Simulation summary

formula  space group  functional  result
Mn<sub>2</sub>SnF<sub>6</sub> (manganese tin fluoride)  P-31m  r²SCAN+U  sizes of spin moments (with spin-orbit coupling, Mn) 4.27 μB
CrAgRbTe3  P21/m  r²SCAN+rVV10  mean Bader charge (Rb) 0.78 e; mean Bader charge (Ag) 0.08 e; mean Bader charge (Cr) 1.01 e; mean Bader charge (Te) -0.62 e